{"formula": "C9H7NaO7", "sg": "P-1", "xc": "r2SCAN + spin-orbit coupling", "spin-orbit-induced spin splitting in the valence band [meV]": 0.00, "valence-band spin-splitting coefficient α [eV Å]": 0.00, "CB spin splitting [meV]": 0.00, "CB spin-splitting coefficient α [eV Å]": 0.00}
{"formula": "K2TiI2Cl4", "sg": "I4/mmm", "xc": "r2SCAN + spin-orbit coupling", "spin-orbit-induced spin splitting in the valence band [meV]": 0.00, "valence-band spin-splitting coefficient α [eV Å]": 0.00, "CB spin splitting [meV]": 0.00, "CB spin-splitting coefficient α [eV Å]": 0.00}
{"formula": "CoSc7Cl12", "sg": "R-3", "xc": "r2SCAN + spin-orbit coupling", "spin-orbit-induced spin splitting in the valence band [meV]": 0.00, "valence-band spin-splitting coefficient α [eV Å]": 0.00, "CB spin splitting [meV]": 0.00, "CB spin-splitting coefficient α [eV Å]": 0.00}
{"formula": "C6H9CdCl2N3S", "sg": "P-1", "xc": "r2SCAN + spin-orbit coupling", "spin-orbit-induced spin splitting in the valence band [meV]": 0.00, "valence-band spin-splitting coefficient α [eV Å]": 0.00, "CB spin splitting [meV]": 0.00, "CB spin-splitting coefficient α [eV Å]": 0.00}
{"formula": "Sc(NH3)Cl3", "sg": "P-1", "xc": "r2SCAN + spin-orbit coupling", "spin-orbit-induced spin splitting in the valence band [meV]": 0.00, "valence-band spin-splitting coefficient α [eV Å]": 0.00, "CB spin splitting [meV]": 0.00, "CB spin-splitting coefficient α [eV Å]": 0.00}
{"formula": "sodium bromate", "sg": "P2_13", "xc": "r2SCAN + spin-orbit coupling", "spin-orbit-induced spin splitting in the valence band [meV]": 4, "CB spin splitting [meV]": 42}
{"formula": "PtGeO4", "sg": "C2/m", "xc": "r2SCAN + spin-orbit coupling", "spin-orbit-induced spin splitting in the valence band [meV]": 0.00, "valence-band spin-splitting coefficient α [eV Å]": 0.00, "CB spin splitting [meV]": 0.00, "CB spin-splitting coefficient α [eV Å]": 0.00}
{"formula": "N2H4·H2O", "sg": "P3121", "xc": "r2SCAN + spin-orbit coupling", "spin-orbit-induced spin splitting in the valence band [meV]": 0.00, "CB spin splitting [meV]": 0.00}
{"formula": "Ra2HgSn", "sg": "Fm-3m", "xc": "r2SCAN + spin-orbit coupling", "spin-orbit-induced spin splitting in the valence band [meV]": 0.00, "valence-band spin-splitting coefficient α [eV Å]": 0.00, "CB spin splitting [meV]": 0.00, "CB spin-splitting coefficient α [eV Å]": 0.00}
{"formula": "C14H14Cl2N4Pb", "sg": "P2/c", "xc": "r2SCAN + spin-orbit coupling", "spin-orbit-induced spin splitting in the valence band [meV]": 0.00, "valence-band spin-splitting coefficient α [eV Å]": 0.00, "CB spin splitting [meV]": 0.00, "CB spin-splitting coefficient α [eV Å]": 0.00}
{"formula": "BiCuO2", "sg": "R-3m", "xc": "r2SCAN + spin-orbit coupling", "spin-orbit-induced spin splitting in the valence band [meV]": 0.00, "valence-band spin-splitting coefficient α [eV Å]": 0.00, "CB spin splitting [meV]": 0.00, "CB spin-splitting coefficient α [eV Å]": 0.00}
{"formula": "CaAg2(SeO3)2", "sg": "C2/m", "xc": "r2SCAN + spin-orbit coupling", "spin-orbit-induced spin splitting in the valence band [meV]": 0.00, "valence-band spin-splitting coefficient α [eV Å]": 0.00, "CB spin splitting [meV]": 0.00, "CB spin-splitting coefficient α [eV Å]": 0.00}
{"formula": "C9H13NO5", "sg": "P-1", "xc": "r2SCAN + spin-orbit coupling", "spin-orbit-induced spin splitting in the valence band [meV]": 0.00, "valence-band spin-splitting coefficient α [eV Å]": 0.00, "CB spin splitting [meV]": 0.00, "CB spin-splitting coefficient α [eV Å]": 0.00}
{"formula": "Sr6YRh(BO3)6", "sg": "R-3", "xc": "r2SCAN + spin-orbit coupling", "spin-orbit-induced spin splitting in the valence band [meV]": 0.00, "valence-band spin-splitting coefficient α [eV Å]": 0.00, "CB spin splitting [meV]": 0.00, "CB spin-splitting coefficient α [eV Å]": 0.00}
{"formula": "LaYCl6", "sg": "R-3", "xc": "r2SCAN + spin-orbit coupling", "spin-orbit-induced spin splitting in the valence band [meV]": 0.00, "valence-band spin-splitting coefficient α [eV Å]": 0.00, "CB spin splitting [meV]": 0.00, "CB spin-splitting coefficient α [eV Å]": 0.00}
{"formula": "Li2GeSeS2", "sg": "Cmc2_1", "xc": "r2SCAN + spin-orbit coupling", "spin-orbit-induced spin splitting in the valence band [meV]": 0.00, "CB spin splitting [meV]": 18}
{"formula": "PaBrCl4", "sg": "Pnnm", "xc": "r2SCAN + spin-orbit coupling", "spin-orbit-induced spin splitting in the valence band [meV]": 0.00, "valence-band spin-splitting coefficient α [eV Å]": 0.00, "CB spin splitting [meV]": 0.00, "CB spin-splitting coefficient α [eV Å]": 0.00}
{"formula": "CaYAuSe3", "sg": "Cmcm", "xc": "r2SCAN + spin-orbit coupling", "spin-orbit-induced spin splitting in the valence band [meV]": 0.00, "valence-band spin-splitting coefficient α [eV Å]": 0.00, "CB spin splitting [meV]": 0.00, "CB spin-splitting coefficient α [eV Å]": 0.00}
{"formula": "Rb2YIO6", "sg": "R-3m", "xc": "r2SCAN + spin-orbit coupling", "spin-orbit-induced spin splitting in the valence band [meV]": 0.00, "valence-band spin-splitting coefficient α [eV Å]": 0.00, "CB spin splitting [meV]": 0.00, "CB spin-splitting coefficient α [eV Å]": 0.00}
{"formula": "(H3O)Ga(H5O2)F5·2H2O", "sg": "Pc", "xc": "r2SCAN + spin-orbit coupling", "spin-orbit-induced spin splitting in the valence band [meV]": 0.00, "CB spin splitting [meV]": 0.00}
{"formula": "YCuS2", "sg": "P2_12_12_1", "xc": "r2SCAN + spin-orbit coupling", "spin-orbit-induced spin splitting in the valence band [meV]": 1, "CB spin splitting [meV]": 0.00}
{"formula": "Cs3Na2I5", "sg": "Immm", "xc": "r2SCAN + spin-orbit coupling", "spin-orbit-induced spin splitting in the valence band [meV]": 0.00, "valence-band spin-splitting coefficient α [eV Å]": 0.00, "CB spin splitting [meV]": 0.00, "CB spin-splitting coefficient α [eV Å]": 0.00}
{"formula": "C16H18ClN3O", "sg": "P-1", "xc": "r2SCAN + spin-orbit coupling", "spin-orbit-induced spin splitting in the valence band [meV]": 0.00, "valence-band spin-splitting coefficient α [eV Å]": 0.00, "CB spin splitting [meV]": 0.00, "CB spin-splitting coefficient α [eV Å]": 0.00}
{"formula": "BaGaF5", "sg": "P2_12_12_1", "xc": "r2SCAN + spin-orbit coupling", "spin-orbit-induced spin splitting in the valence band [meV]": 2, "CB spin splitting [meV]": 0.00}